r2SCAN meta-GGA predicts that tetragonal WPt5 (P4/mmm, #123) (pressurized to 10 GPa) has a calculated bandgap of 0.00 eV. HSE06 hybrid DFT predicts that monoclinic Au3Li7 (C2/m, #12) (at the lattice parameters of Au3Ag7) has a calculated bandgap of 0.00 eV.